Crystal; Symmetry; System; Theory; Remark; Result
TlKS2; P-6m2, No. 187; -; TPSSh; -; theoretical E_gap 2.08 eV
ScSb; P63/mmc, No. 194; -; PBEsol; -; "density of electronic states g(E) within roughly 0.2 eV on either side of the Fermi level 0.243 states/eV per atom; average Fermi velocity 5.046 10⁵ m/s; directionally averaged bare plasma frequency 2.715 eV; in-plane Drude plasma frequency 2.908 eV; directionally averaged resistivity–mean free path product 39.83 10⁻¹⁶ Ω m²; ρλ figure of merit for basal-plane transport 35.18 10⁻¹⁶ Ω m²"
In2Se; P-3m1, No. 164; -; HSEsol+SOC; -; theoretical E_gap 0.00 eV
WN2; P6422; -; r²SCAN; -; static dielectric constant κ 21.9
Li3WO3F3; R3; -; Hartree-Fock; -; lowest zone-centre optic mode frequency (negative when imaginary) 145.2 cm^-1
ordered PtSe0.5S0.5; Fmmm, No. 69; -2.25% uniaxial strain along [100]; HSE06; doubtful: two programs disagree under PBEsol; theoretical E_gap 1.29 eV
AgNi2Cr; P4/mmm, No. 123; -; BLYP; -; volume per atom 13.4 Å3/atom
ZnAgNi2; P4/mmm, No. 123; -; HSE06; -; K0 139 GPa
GaTiB; P-6m2, No. 187; -; r²SCAN; doubtful: the cell and its end members may not have kept one structure; ΔE_mix vs. P6/mmm TiB2 and P6/mmm TiGa2 384.7 meV atom⁻¹
V3TaS4Se4; P3m1, No. 156; -; r2SCAN+D3(BJ); doubtful; K0 47 GPa
ordered CuInS0.5Se1.5; C2, No. 5; -; PET-MAD-S 1.6 (machine-learned potential); -; K0 60 GPa
BiAgSrBa; F-43m, No. 216; -; AM05; -; K0 31 GPa
half-Heusler RuTaSb; -; +3.6% uniaxial strain along [001]; PBEsol on HSE06 bands+SOC; -; "direction-averaged hole drift mobility at room temperature 97.26 cm2/V·s; 300 K mobility of holes in the loading direction 118.9 cm2/V·s; 300 K mobility of holes averaged over directions perpendicular to the stress 86.41 cm2/V·s"
MgCsH2F; P4/mmm, No. 123; -; SOGGA; -; enthalpy of formation -1.19 eV/atom
NbZrHfN3; P63mc, No. 186; -; LAK; -; theoretical E_gap 0.00 eV
In2ScAg3Se6; C2/m, No. 12; -; PET-OMat-S (machine-learned potential); -; enthalpy of formation -0.56 eV/atom
CrVMoTaC2; P4mm, No. 99; +2% uniaxial strain along [110]; LDA+SOC; -; density of electronic states g(E) within roughly 0.2 eV on either side of the Fermi level 0.545 states/eV per atom
AgZrHf; P4/nmm, No. 129; -; r²SCAN; -; enthalpy of formation -0.03 eV/atom
SnThTl2S4; P2/m, No. 10; -; r²SCAN; -; electron effective mass 0.34 mₑ
InAu2Hf; P4/mmm, No. 123; -; SevenNet-l3i5 (machine-learned potential); doubtful: it relaxed to a cell whose proportions differ from the given one's by over 8%; enthalpy of formation -0.39 eV/atom
AuBa2N; R3m, No. 160; -; HSE06; doubtful: it includes the strain energy of another functional's geometry; enthalpy of formation -0.53 eV/atom
Cu6TaVTe8; P-4m2; -; LDA+U; -; hole effective mass mh* harmonically averaged over directions 0.373 mₑ
P8Se3S; Cm; -; rVV10; -; "polycrystalline shear modulus in the Voigt-Reuss-Hill approximation 23.15 GPa; aggregate Young's modulus Y (VRH) 54.59 GPa; largest normal-mode wavenumber at the simulation cell's Brillouin-zone center 442.4 cm^-1; ΔE_mix vs. P21/m P2Se and P21/m P2S -0.072 meV atom⁻¹; νH 0.179"
Au2BeI3Br; Cm, No. 8; -; PBEsol; without LO-TO splitting; highest-frequency Γ mode without LO–TO splitting 559 cm^-1